Simulation summary

When CuMoO4 in C2/c is calculated with hybrid DFT (HSE06) (remark: doubtful), the calculated electronic band gap is 2.53 eV.

When TaRhCoPt in Pmmm (ε_[001] = -0.5%, uniaxial) is calculated with DFT (LDA), the electronic density of states near the Fermi level (within about 0.2 eV) is 0.731 states/eV per atom, the Fermi-surface average of vF is 2.918 10⁵ m/s, the spin polarization P close to the Fermi level is -1.36 %, the maximum site-projected spin moment is 0.231 Bohr magnetons, the strain energy is 0.356 meV/atom and the uniaxial normal stress (compression negative) is -1.572 GPa.

When Zn4S2SeTe in P3m1 is calculated with Stillinger-Weber (force field) (remark: without LO-TO splitting), the ω_max(Γ) is 446 cm^-1.

We ran hybrid DFT (HSE06) on GeSi5 in C222 ((001) in-plane biaxial strain of -1.5%) and found that its cell parameter a is 5.386 angstrom, its unit cell dimension b is 16.16 angstrom, its unit-cell edge length c is 5.529 angstrom, its density ρ is 2.940 g/cm³, its mean distance to the closest neighbouring atom is 2.346 angstrom and its shortest Ge nearest-neighbour distance is 2.376 angstrom.